Simulation summary

Calculations on CuAg2ZnGa (Imm2) with r2SCAN (remark: metallic, and in good metals electrons carry most of the heat) yield a B/G of 3.39, a longitudinal speed of sound of 4.03 km/s, a shear-wave speed c_s of 1.85 km/s, an average sound velocity of 2.09 km/s, a Θ_D of 249 K and a theoretical minimum κ_L of 0.69 W/m-K.